First-principles data

the (11-20) SnGeSeTe surface in R3m (t_film = 8.4 Å) was studied in DFT-PBEsol, where its EA equals 4.10 eV. Within DFT (r2SCAN), the (111) surface of YB6 in Pm-3m (9.5 Å film) is found to have a work function φ of 4.33 eV. In the lab, YB6 (Pm-3m) shows a work function of 2.2 eV. wurtzite cadmium(II) telluride in P63mc was studied in DFT-PBEsol, where its lattice constant a equals 4.589 angstrom and its lattice parameter c equals 7.525 angstrom. In experiments on it, a = 4.57, c = 7.47 Å (wurtzite, 298 K). Within DFT (LDA), an isolated sheet of TaMoS4 is found to have a work function φ of 6.18 eV. Within DFT-PBE, CdTl2In2As4Se in R3m is found to have an enthalpy of mixing ΔH_mix from the R3m end members CdIn4As4Se and CdTl4As4Se of 6.426 meV/atom. Within PET-OMAD-S (machine-learned potential), P substituting for Se (next to 3 Mo) in W3MoS4Se4 in P-6m2 (1 in 12) (remark: doubtful: it includes the strain energy of another functional's geometry) is found to have a substitutional energy of 0.99 eV. Within DFT-PBEsol, the (001) monoclinic GaAlO3 surface in C2/m (t_film = 22.2 Å) is found to have an EA of 4.76 eV. the (0001) trigonal tellurium surface in P3121 (t_film = 11.9 Å) was studied in DFT (LDA), where its surface formation energy equals 0.40 J m⁻². chalcopyrite copper indium selenide in I-42d was studied in PBE+D3 (remark: doubtful: it includes the strain energy of another functional's geometry), where its E_form equals -0.46 eV atom⁻¹. In the lab, it shows a formation enthalpy of -200 kJ/mol. Within DFT-PBEsol, a C-for-N substitution (next to 4 Hf and 2 Ti) in Hf2ZrTiN4 in Pmmm (1/16 substitution) is found to have a lattice constant a of 3.149 angstrom, a unit cell dimension b of 4.457 angstrom, a lattice parameter c of 6.299 angstrom, a mean dopant–neighbour distance over the 6 closest atoms of 2.188 angstrom and a relative change in volume per atom of 0.494 %. Within PBEsol0, the (11-20) SiGe surface in P-6m2 (7.8 Å thick hydrogen-passivated film) is found to have a calculated direct band gap of 3.428 eV. The (110) surface of HfCu in Pm-3m (6.8 Å film) was studied in PET-MAD-S 1.6 (machine-learned potential), where its surface formation energy equals 1.91 J m⁻². Within MS2, monoclinic cobalt monogermanide is found to have a DOS within ~0.2 eV of EF of 0.461 states/eV per atom. Within rSCAN, W3MoS4Te4 in P3m1 is found to have a calculated HOMO-LUMO energy gap ΔEHL of 0.038 eV. Within DFT-PBEsol, an Al-for-Si substitution (site 1 of 2) in HfZrSi2O8 in I-4m2 (x_Al = 12.5%) (remark: doubtful: the moment doesn't fit the electron count, so bands are partly filled on this k-mesh) is found to have a net μ_spin per cell of 0.751 μB and a largest on-site spin moment of 0.051 μB. the (100) Ga3PAs2 surface in Pmn21 (t_film = 5.9 Å) was studied in DFT-PBEsol, where its EA equals 4.94 eV.